Computed values

| crystal | case | theory | remark | total electron-impact ionization cross section at 8 eV [Å²] | total electron-impact ionization cross section at 10 eV [Å²] | total electron-impact ionization cross section at 12 eV [Å²] | total electron-impact ionization cross section at 15 eV [Å²] | total electron-impact ionization cross section at 20 eV [Å²] | total electron-impact ionization cross section at 30 eV [Å²] |
|---|---|---|---|---|---|---|---|---|---|
| gaseous GaMe(NH3) | name: ammine(methyl)gallium | binary-encounter-Bethe (BEB) theory on Hartree-Fock orbitals with an ωB97M-V threshold | not checked against measurements | 0.382 | 1.13 | 1.80 | 2.94 | 5.00 | 7.74 |
| gaseous Ta(NMe2)3 | name: tris(dimethylamido)tantalum | binary-encounter-Bethe (BEB) theory on Hartree-Fock orbitals with an ωB97M-V threshold | not checked against measurements; Hartree-Fock's electronic state may differ from DFT's | 2.09 | 3.32 | 4.90 | 7.42 | 13.1 | 21.6 |
| gaseous B(OiPr)2 | name: diisopropoxoboron | binary-encounter-Bethe (BEB) theory on Hartree-Fock orbitals with an ωB97M-V threshold | not checked against measurements | 0.0780 | 0.341 | 0.580 | 1.68 | 5.67 | 12.2 |
| gaseous Zn(tBu) | name: (tert-butyl)zinc | binary-encounter-Bethe (BEB) theory on Hartree-Fock orbitals with an ωB97M-V threshold | not checked against measurements | 0.299 | 0.937 | 1.63 | 2.93 | 5.88 | 10.1 |
| gaseous CrH | name: chromium monohydride | binary-encounter-Bethe (BEB) theory on Hartree-Fock orbitals with an ωB97M-V threshold | not checked against measurements; Hartree-Fock's electronic state may differ from DFT's | 0.0659 | 0.368 | 0.894 | 1.70 | 2.78 | 3.92 |
| gaseous HfEtCl2 | name: dichloro(ethyl)hafnium | binary-encounter-Bethe (BEB) theory on Hartree-Fock orbitals with an ωB97M-V threshold | not checked against measurements; Hartree-Fock's electronic state may differ from DFT's | 0.0687 | 0.372 | 0.800 | 2.49 | 6.42 | 11.4 |
| gaseous RhCp(CO)(py) | name: carbonyl(cyclopentadienyl)(pyridine)rhodium | binary-encounter-Bethe (BEB) theory on Hartree-Fock orbitals with an ωB97M-V threshold | not checked against measurements; Hartree-Fock's electronic state may differ from DFT's | 0.600 | 1.49 | 3.14 | 6.00 | 11.8 | 21.1 |
| gaseous RhCp2 | name: bis(cyclopentadienyl)rhodium | binary-encounter-Bethe (BEB) theory on Hartree-Fock orbitals with an ωB97M-V threshold | not checked against measurements; Hartree-Fock's electronic state may differ from DFT's | 0.655 | 1.54 | 3.08 | 5.70 | 11.1 | 19.3 |
| gaseous V(OMe)3 | name: trimethoxovanadium | binary-encounter-Bethe (BEB) theory on Hartree-Fock orbitals with an ωB97M-V threshold | not checked against measurements; Hartree-Fock's electronic state may differ from DFT's | 0.0329 | 0.211 | 0.441 | 1.69 | 4.63 | 9.68 |
| gaseous As(NMe2)3 | name: tris(dimethylamino)arsine | binary-encounter-Bethe (BEB) theory on Hartree-Fock orbitals with an ωB97M-V threshold | not checked against measurements | 0.0774 | 0.706 | 1.72 | 3.84 | 9.33 | 17.9 |
| gaseous Sb(vinyl)2 | name: divinylantimony | binary-encounter-Bethe (BEB) theory on Hartree-Fock orbitals with an ωB97M-V threshold | not checked against measurements | 0.175 | 0.668 | 1.71 | 3.65 | 6.73 | 11.0 |
| gaseous SiEt2Cl | name: chlorodiethylsilicon | binary-encounter-Bethe (BEB) theory on Hartree-Fock orbitals with an ωB97M-V threshold | not checked against measurements | 0.0843 | 0.436 | 0.827 | 2.37 | 6.33 | 12.0 |